First-principles data

According to PBEsol, bcc Mo Σ5 (210)[001] symmetrical tilt grain boundary with Hf impurity (one impurity atom per 0.89 nm²) (remark: the same calculation in r2SCAN missed its lab check) has a segregation energy from a substitutional site in bulk Mo (negative if bound) (most stable site) of -0.51 eV.